Simulation summary

When a Cl atom (in Cl4Ta; bonded to Ta; Cl-Ta 2.33 Å; one of 2 alike) of reacted TaCl5 (split into Cl4Ta (on O and Zn) and Cl (on Zn)) on hydroxylated wurtzite ZnO(0001) with a bridging OH density of 5.6 × 10¹⁴ cm⁻² (coverage 0.92 × 10¹⁴ cm⁻²) is calculated with HSE06 ΔSCF on r²SCAN+rVV10 geometries (remark: not checked against measurements; the slab has an unscreened polarization field; other products may be lower), the core-level Cl 2p3/2 binding-energy shift (relative to Cl bonded to Ta in gaseous TaCl5, a mean over 5 such atoms) is -4.10 eV. When a Cl atom (bonded to Si of the surface; one of 2 alike) of reacted PCl3 (split into P (on Co and Si), 2 × Cl (on Si) and Cl (on Co and Si)) on adsorbate-free (111) surface of CoSi2 with Si/Co/Si as its top three atomic layers (coverage 0.91 × 10¹⁴ cm⁻²) is calculated with PBEsol ΔSCF on r²SCAN+rVV10 geometries (remark: not checked against measurements; other products may be lower), the core-level Cl 2p3/2 binding-energy shift (relative to Cl bonded to P in gaseous PCl3, after adding the adsorbate-free surface's work function) is -2.78 eV. We ran r²SCAN ΔSCF on r²SCAN+rVV10 geometries on a Cl atom (bonded to Hf; one of 4 alike) of intact adsorbed HfCl4 on SiO2(101) (α-cristobalite, 4.9 OCH3 nm⁻²) (coverage 0.61 × 10¹⁴ cm⁻²) (remark: not checked against measurements) and found that its core-level Cl 2p3/2 binding-energy shift (relative to Cl bonded to Hf in gaseous HfCl4) is -3.10 eV, its initial-state part of the Cl 2p3/2 shift (relative to Cl bonded to Hf in gaseous HfCl4) is -2.20 eV and its final-state (screening) part of the Cl 2p3/2 shift (relative to Cl bonded to Hf in gaseous HfCl4) is -0.90 eV. We ran PBEsol ΔSCF on r²SCAN+rVV10 geometries on a Cl atom (bonded to Sn; Cl-Sn 2.33 Å; one of 3 alike) of intact adsorbed SnCl4 on Si(100)-(2×1), with one OH and one H on each dimer, and every OH on the same side of the row (coverage 0.85 per nm²) (remark: not checked against measurements; the surface is metastable, as it has a lower form; at best metastable, as a reacted form is lower; less sure, as electrons probably drifted into a level that the hole pulls down) and found that its core-level Cl 2p3/2 binding-energy shift (relative to Cl bonded to Sn in gaseous SnCl4) is -2.47 eV.